Computed values

Crystal	System	Method	Remark	Apparent activation energy relative to the gas-phase reactant [eV]
reaction CO2* → CO* + O* on Ru(10-15) precovered with 8.9 CO per nm²	1.35 nm² cell	r2SCAN+rVV10//rev-vdW-DF2	the same calculation in rev-vdW-DF2 missed its lab check on clean surfaces' barriers; the layer rearranges into a higher form than its reference, and a lower one may exist; the search may have missed a lower arrangement of the layer; any barrier to entering the layer is left out	0.06